Crystal & Case & Method & Remark & ΔE$_B$(O 1s, initial state) with respect to the pristine-film O average [eV] & Initial-state contribution to the O 1s binding energy shift, referenced to the same atom with no defect present [eV] \\
\hline
amorphous InGaZnO_x (In/Ga/Zn molar ratio 4/2/3) & O atom (bonded to 2 In and 2 Zn; 2.72 Å from the defect) at an O vacancy holding two H (charge +2; as one H on metal and a hydroxyl; the missing O was bonded to 3 In and 1 Zn; nearest metals In at 2.0 Å, Zn at 2.1 Å, In at 2.3 Å, In at 2.7 Å and Ga at 3.1 Å) & r2SCAN & not checked against measurements; a learned potential made the glass; without the cell's charged background, about 0.2 eV higher per unit of positive charge; with the core hole its sign may differ & 0.28 & -0.08 \\
amorphous InGaZnO_x (In/Ga/Zn molar ratio 3/1/1) & O atom (bonded to 3 In and 1 Ga; 3.68 Å from the defect) at interstitial H (charge -1; as H on metal; nearest metals In at 1.8 Å, Ga at 1.8 Å, In at 3.1 Å, Ga at 3.1 Å and In at 3.4 Å) & r2SCAN & not checked against measurements; a learned potential made the glass; usually not the lowest form at this charge; without the cell's charged background, about 0.2 eV higher per unit of positive charge; with the core hole its sign may differ & -0.03 & -0.21 \\
amorphous InGaZnO$_4$ with a low mass density of 5.53 g cm⁻³ & O atom (bonded to 1 In, 1 Ga and 1 Zn; 3.00 Å from the defect) at interstitial H (charge +1; as a hydroxyl; nearest metals Zn at 2.6 Å, In at 2.7 Å, In at 2.8 Å, Ga at 3.2 Å and Ga at 3.2 Å) & r2SCAN & not checked against measurements; a learned potential made the glass; includes a lasting rearrangement of the glass; without the cell's charged background, about 0.2 eV higher per unit of positive charge; with the core hole its sign may differ & 0.18 & -0.02 \\
amorphous InGaZnO_x (In/Ga/Zn molar ratio 4/1/1) & O atom (bonded to 3 In and 1 Ga; 3.65 Å from the defect) at an O vacancy holding one H (charge -1; as H on metal; the missing O was bonded to 4 In; nearest metals Ga at 1.7 Å, In at 1.7 Å, In at 1.8 Å, In at 3.2 Å and Zn at 3.6 Å) & r2SCAN & not checked against measurements; a learned potential made the glass; it may ionize in a larger cell; metals trap two of the electrons, and in HSE06 such forms are almost never as stable as charge +1; without the cell's charged background, about 0.2 eV higher per unit of positive charge; with the core hole its sign may differ & -0.19 & -0.19 \\
non-crystalline Ga-Zn oxide of metal composition Ga:Zn = 1:5 & O atom (bonded to 1 Ga and 3 Zn; 3.14 Å from the defect) at an O vacancy (charge +2; the missing O was bonded to 4 Zn; nearest metals Zn at 2.1 Å, Zn at 2.3 Å, Zn at 2.3 Å, Zn at 2.4 Å and Zn at 2.9 Å) & r2SCAN & not checked against measurements; a learned potential made the glass; without the cell's charged background, about 0.2 eV higher per unit of positive charge; with the core hole its sign may differ & 0.74 & 0.35 \\
amorphous In-Ga-Zn oxide (In:Ga:Zn = 1:2:1) & O atom (bonded to 2 Ga and 1 Zn; to 3 Ga without the defect; 2.78 Å from the defect) at an O vacancy (charge +2; the missing O was bonded to 2 Ga and 1 Zn; nearest metals Zn at 2.1 Å, Ga at 2.7 Å, Ga at 2.9 Å, Ga at 3.3 Å and Ga at 3.3 Å) & r2SCAN & not checked against measurements; a learned potential made the glass; includes a lasting rearrangement of the glass; without the cell's charged background, about 0.2 eV higher per unit of positive charge; with the core hole its sign may differ & -0.04 & 0.20 \\
amorphous In-Ga-Zn oxide (In:Ga:Zn = 2:1:1) & O atom (bonded to 4 In; 3.77 Å from the defect) at interstitial H (charge +1; as a hydroxyl; nearest metals Zn at 2.4 Å, Ga at 2.5 Å, In at 2.6 Å, In at 2.7 Å and In at 2.7 Å) & r2SCAN & not checked against measurements; a learned potential made the glass; without the cell's charged background, about 0.2 eV higher per unit of positive charge; with the core hole its sign may differ & 0.10 & 0.22 \\
amorphous In-Ga-Zn oxide (In:Ga:Zn = 5:1:6) & O atom (bonded to 3 In and 1 Zn; 3.83 Å from the defect) at interstitial H (charge +1; as a hydroxyl; nearest metals Zn at 2.2 Å, Zn at 2.3 Å, Zn at 2.4 Å, In at 2.8 Å and In at 2.9 Å) & r2SCAN & not checked against measurements; a learned potential made the glass; without the cell's charged background, about 0.2 eV higher per unit of positive charge; with the core hole its sign may differ & 0.05 & 0.15 \\
amorphous In-Ga-Zn oxide (In:Ga:Zn = 2:1:2) & O atom (bonded to 3 In and 1 Zn; 3.10 Å from the defect) at an O vacancy (charge 0; the missing O was bonded to 2 In, 1 Ga and 1 Zn; nearest metals Zn at 1.5 Å, In at 1.9 Å, Ga at 2.5 Å, In at 2.6 Å and Zn at 3.1 Å) & r2SCAN & not checked against measurements; a learned potential made the glass; with the core hole its sign may differ & 0.09 & -0.07 \\
non-crystalline In-Zn oxide of metal composition In:Zn = 2:1 & O atom (bonded to 1 In and 2 Zn; 3.04 Å from the defect) at interstitial H (charge -1; as H on metal; nearest metals Zn at 1.7 Å, In at 2.0 Å, Zn at 2.7 Å, In at 2.8 Å and In at 3.2 Å) & r2SCAN & not checked against measurements; a learned potential made the glass; usually not the lowest form at this charge; without the cell's charged background, about 0.2 eV higher per unit of positive charge; with the core hole its sign may differ & -0.47 & 0.10 \\
amorphous InGaZnO_x (In/Ga/Zn molar ratio 1/4/1) & O atom (bonded to 1 In and 2 Ga; 3.28 Å from the defect) at interstitial H (charge -1; as H on metal; nearest metals Ga at 1.6 Å, Ga at 2.5 Å, In at 2.7 Å, Ga at 2.9 Å and Ga at 3.4 Å) & r2SCAN & not checked against measurements; a learned potential made the glass; usually not the lowest form at this charge; without the cell's charged background, about 0.2 eV higher per unit of positive charge; with the core hole its sign may differ & -0.02 & 0.07 \\
amorphous InGaZnO_x (In/Ga/Zn molar ratio 1/1/2) & O atom (bonded to 4 Zn; 3.98 Å from the defect) at an O vacancy holding two H (charge +2; as one H on metal and a hydroxyl; the missing O was bonded to 2 In and 2 Zn; nearest metals In at 2.0 Å, Zn at 2.5 Å, In at 2.8 Å, Zn at 3.1 Å and Zn at 3.5 Å) & r2SCAN & not checked against measurements; a learned potential made the glass; without the cell's charged background, about 0.2 eV higher per unit of positive charge; with the core hole its sign may differ & -0.04 & 0.07 \\
amorphous Ga$_2$O$_3$ & O atom (bonded to 4 Ga; 3.04 Å from the defect) at interstitial H (charge -1; as H on metal; nearest metals Ga at 1.5 Å, Ga at 3.0 Å, Ga at 3.1 Å, Ga at 3.1 Å and Ga at 3.2 Å) & r2SCAN & not checked against measurements; a learned potential made the glass; usually not the lowest form at this charge; without the cell's charged background, about 0.2 eV higher per unit of positive charge; with the core hole its sign may differ & 0.06 & -0.15 \\
amorphous In-Ga oxide (In:Ga = 1:1) & O atom (bonded to 4 In; 2.68 Å from the defect) at an O vacancy holding two H (charge 0; as two H on metals; the missing O was bonded to 1 In and 2 Ga; nearest metals Ga at 1.8 Å, In at 2.1 Å, Ga at 2.9 Å, Ga at 3.0 Å and Ga at 3.3 Å) & r2SCAN & not checked against measurements; a learned potential made the glass; includes a lasting rearrangement of the glass; with the core hole its sign may differ & -0.35 & -0.14 \\
non-crystalline In-Ga oxide of metal composition In:Ga = 3:1 & O atom (bonded to 4 In; 2.70 Å from the defect) at an O vacancy (charge +2; the missing O was bonded to 3 In; nearest metals In at 2.3 Å, In at 2.5 Å, In at 2.6 Å, In at 2.6 Å and Ga at 3.5 Å) & r2SCAN & not checked against measurements; a learned potential made the glass; without the cell's charged background, about 0.2 eV higher per unit of positive charge; with the core hole its sign may differ & 0.49 & 0.12 \\
amorphous In-Zn oxide (In:Zn = 1:3) & O atom (bonded to 4 Zn; 3.13 Å from the defect) at interstitial H (charge -1; as a hydroxyl; nearest metals Zn at 2.3 Å, Zn at 2.4 Å, Zn at 2.5 Å, Zn at 2.7 Å and Zn at 2.9 Å) & r2SCAN & not checked against measurements; a learned potential made the glass; it may ionize in a larger cell; metals trap two of the electrons, and in HSE06 such forms are almost never as stable as charge +1; includes a lasting rearrangement of the glass; without the cell's charged background, about 0.2 eV higher per unit of positive charge; with the core hole its sign may differ & -0.45 & -0.15 \\